crystal  system  method  remark  mixing enthalpy ΔH_mix with respect to InVCGe and GaVCGe in the same 2D structure [meV per atom]
InGa2V3C3Ge3  sheet  MS2  doubtful: it includes the strain energy of another functional's geometry  -9.780